compound, system, theory, remark, quadrupole coupling C_Q of ¹⁷O [MHz], field-gradient asymmetry η
low-density a-InGaZnO4 (ρ = 4.75 g/cm³), "O atom (bonded to 2 In and 1 Zn; 2.94 Å from the defect) at an O vacancy holding two H (charge +2; as one H on metal and a hydroxyl; the missing O was bonded to 2 In, 1 Ga and 1 Zn; nearest metals Zn at 2.0 Å, Ga at 2.1 Å, In at 2.6 Å, In at 2.7 Å and Ga at 3.3 Å)", r²SCAN, such values missed their lab check; a learned potential made the glass, 5.66, 0.37